formula; symmetry; system; functional; remark; surface energy [J/m2]
(11-1)-oriented Ag4HgGe2S7 surface; Cc; -; r2SCAN meta-GGA; may be polar; 0.3
NaNbS6; Cc; (11-1) surface; r²SCAN+rVV10; perhaps lowered by a distortion; 0.3
(0001)-oriented Y5Ge3C surface; P63/mcm; -; r2SCAN meta-GGA; -; 1.1
(100)-oriented Mg2ZnS3 surface; Cmc21; -; r2SCAN meta-GGA; -; 0.6
(11-2)-oriented Sr3La(CN2)2F5 surface; Cm; -; r2SCAN meta-GGA; -; 0.7
(130)-oriented TaMnAl surface; Cmcm; -; r2SCAN meta-GGA; -; 2.3
(11-1)-oriented Sr2Ni2GeP surface; P21; spin-paired calculation; r2SCAN meta-GGA; -; 1.1
(0001)-oriented B2C3N6 surface; R-3c; -; r2SCAN meta-GGA; -; 0.0